[r2SCAN] CoMnFeS4 [P4122, no. 91]: Co local moment = -2.05 μ_B, Mn local moment = 3.64 μ_B, Fe local moment = 3.45 μ_B